Crystal & Symmetry & Case & Method & Remark & Ionization energy [eV] \\
\hline
Mo1 Se2 Te2 W1 & Pmn2₁, No. 31 & atomically thin sheet, 1L & PBE+D3(BJ) & doubtful & 4.63 \\